Calculated properties

With DFT (PBEsol), we obtain for tetragonal N2 Nb1 Ti1 (space group P4/mmm, no. 123) a density of electronic states g(E) within roughly 0.2 eV on either side of the Fermi level of 0.430 states/eV per atom and a Fermi-surface average of vF of 8.424 10⁵ m/s. Calculations on trigonal Ga1 Ge2 Sb1 Te5 (space group P3m1, no. 156) (under biaxial strain of +1.5% in the (0001) plane, other dimensions fixed) with DFT (LDA) yield a density of electronic states g(E) within roughly 0.2 eV on either side of the Fermi level of 0.276 states/eV per atom. With DFT (PBE), we obtain for trigonal Au1 Ni3 Sn2 (space group P-3m1, no. 164) a density of electronic states g(E) within roughly 0.2 eV on either side of the Fermi level of 0.436 states/eV per atom, a ħω_p (directional average) of 5.485 eV, an ωp (basal plane) of 5.875 eV, a free-carrier plasma energy in the c direction of 4.606 eV, a mean ρ0 × λ over crystal directions of 10.73 10⁻¹⁶ Ω m² and a product of resistivity and electron mean free path in the ab plane of 9.668 10⁻¹⁶ Ω m². With DFT (PBEsol), we obtain for tetragonal Co1 Ni1 Ru1 Si6 (space group I4mm, no. 107) (at p = 1.5 GPa) a density of electronic states g(E) within roughly 0.2 eV on either side of the Fermi level of 0.364 states/eV per atom.